{"formula": "chalcopyrite zinc tin diarsenide", "xc": "r2SCAN meta-GGA", "theoretical smallest direct gap [eV]": 0.361, "experiment": "band gap = 0.7 eV"}
{"formula": "tetragonal strontium ruthenium niobium oxide (Sr2RuNbO6)", "sg": "P4/mmm, tetragonal", "xc": "SevenNet-0 (machine-learned potential)", "lowest optical phonon at the zone centre (negative if imaginary) [cm⁻¹]": 56.74}
{"formula": "monoclinic ordered Si0.375Ge0.625", "sg": "Cm, monoclinic", "case": "(001) biaxial strain, ε = +0.5%", "xc": "DFT (PBEsol)", "volume [Å³/atom]": 22}
{"formula": "monoclinic indium gallium aluminum selenide (In2GaAlSe6)", "sg": "Cm, monoclinic", "xc": "DFT (PBE)", "volume [Å³/atom]": 25}
{"formula": "In2GaAlO6", "sg": "R3", "xc": "MACE-MPA-0 (machine-learned potential)", "remark": "without LO-TO splitting", "highest zone-center phonon frequency [cm-1]": 631}
{"formula": "tetragonal barium bismuth niobium oxide (Ba2BiNbO6)", "sg": "P4/mmm, tetragonal", "case": "P = 5 GPa", "xc": "r2SCAN meta-GGA", "volume [Å³/atom]": 15}
{"formula": "WGeSi", "sg": "I4mm", "case": "+0.5% biaxial strain in the (001) plane", "xc": "DFT (PBE)", "volume [Å³/atom]": 15}
{"formula": "L10 AuAg", "sg": "P4/mmm", "case": "+3% uniaxial strain along [100], other dimensions held", "xc": "EAM (force field)", "lowest optical phonon at the zone centre (negative if imaginary) [cm⁻¹]": 90.81}
{"formula": "monoclinic TaNbAs2O10", "sg": "Pm, monoclinic", "xc": "HSE06 hybrid DFT", "theoretical smallest direct gap [eV]": 2.159}
{"formula": "rhombohedral ordered In0.6Al0.4As", "sg": "R3m, rhombohedral", "xc": "HSE06 hybrid DFT", "theoretical smallest direct gap [eV]": 1.022}
{"formula": "monoclinic Ge2CO6", "sg": "C2, monoclinic", "xc": "MACE-MPA-0 (machine-learned potential)", "volume [Å³/atom]": 12}
{"formula": "rhombohedral magnesium cadmium mercury oxide (Mg2CdHg3O6)", "sg": "R3, rhombohedral", "case": "(0001) biaxial strain, ε = +1%", "xc": "PBE+D4", "theoretical band gap [eV]": 0.0}